Simulation summary

At the PBEsol level, TiVO4 (space group I-4m2) (+1% biaxial strain in the (110) plane) shows a density of states within about 0.2 eV of the Fermi level of 0.525 states/eV per atom, a spin polarisation near the Fermi level of 90.29 %, a largest spin moment on one atom of 0.741 μB, an energy relative to the unstrained cell of 1.379 meV/atom and a mean in-plane stress, positive in tension of 2.016 GPa.
At the PBE level, trigonal AlB2N2P (space group P3m1) shows a bulk modulus of 204 GPa.
According to PBEsol, orthorhombic In5Al2PAs6 (space group Imm2) ((001)-plane biaxial strain: -1%) (remark: doubtful: the gap is so narrow that the bands may be inverted) has a hole mass (harmonic mean over directions) of 0.060 m_e.
At the HSE06@PBE level, trigonal Cd2SSe (space group P3m1) ((0001)-plane biaxial strain: -3%) shows a calculated smallest direct gap of 1.514 eV.
According to PBE+U, cubic Cd3Cr4O6F6 (space group I-43m) has a calculated gap between filled and empty bands at the mesh's k-points, which can be wider than the band gap (0 if under 0.1 eV) of 2.10 eV.
At the PET-OMAD-S (machine-learned potential) level, monoclinic In3AlN4 (space group C2/m) (+2% uniaxial deformation along [001]) shows an energy relative to the unstrained cell of 2.572 meV/atom and a uniaxial stress, positive in tension of 3.444 GPa.
According to PBE+rVV10L, monoclinic Pt4GeSi3 (space group Pm) has a density of states within about 0.2 eV of the Fermi level of 0.231 states/eV per atom.
At the vdW-DF-cx level, CsAu3O2 (space group P-3m1) (-0.75% biaxial strain in the (10-10) plane) (remark: doubtful: it relaxed to a cell whose proportions differ from the given one's by over 8%) shows a calculated band gap of 1.44 eV.
At the PBEsol level, InAlSb2 (space group R3m) shows a volume of 31.9 Å³/atom.
Experimentally, C (diamond, Fd-3m) has a bulk modulus of 442 GPa (isothermal). According to non-SCC DFTB (tight binding), cubic C (space group Ia-3) has a bulk modulus of 355 GPa.
According to PW91, rhombohedral Mg6ZnSe7 (space group R-3m) has an energy of formation of -1.22 eV/atom.
At the PBEsol level, rhombohedral AlFe3O6 (space group R3) shows a volume of 9.4 Å³/atom.